| Formula | Symmetry | Case | Theory | Remark | Result |
|---|---|---|---|---|---|
| Ru | Fm-3m | under a constant hydrostatic pressure of 4 GPa, in tension along [100], other stresses relaxed, stress and strain counted from the hydrostatic state | DFT (r2SCAN) | - | [010] lateral strain at a longitudinal tensile strain of 1% -0.3 %; [010] lateral strain at a longitudinal tensile strain of 2.5% -0.8 %; [010] lateral strain at a longitudinal tensile strain of 5% -1.5 % |
| Mo (molybdenum) | Im-3m, no. 229 | ordered alloy with Sb substituting for 1 of 16 Mo atoms, charge-neutral Mo15Sb cell with Pm-3m symmetry, uniaxial tensile loading along [100], all other stress components relaxed to zero | DFT (r2SCAN) | - | [010] lateral strain at a longitudinal tensile strain of 13.7% -4.1 %; [010] lateral strain at a longitudinal tensile strain of 15% -4.6 %; [010] lateral strain at a longitudinal tensile strain of 17.5% -5.6 % |
| WC (tungsten carbide) | P-6m2, no. 187 | WC prototype, tensile loading in the [0001] direction at fixed hydrostatic pressure P = 4 GPa, other stresses relaxed, stress and strain referenced to equilibrium at P | DFT (r2SCAN) | past the first instability in r2SCAN | transverse strain perpendicular to the loading direction and to [2-1-10] at 30% tensile strain -4.5 %; transverse strain perpendicular to the loading direction and to [2-1-10] at 32.5% tensile strain -4.9 %; transverse strain perpendicular to the loading direction and to [2-1-10] at 35% tensile strain -5.4 % |
| Cu (copper) | Fm-3m, no. 225 | ordered alloy with Cr substituting for 1 of 16 Cu atoms, Cu15Cr, no net charge, symmetry Im-3m, stretched along [110], other stresses zero | DFT (r2SCAN) | - | transverse strain perpendicular to the loading direction and to [001] at 8.8% tensile strain 2.3 %; transverse strain perpendicular to the loading direction and to [001] at 10% tensile strain 3.0 % |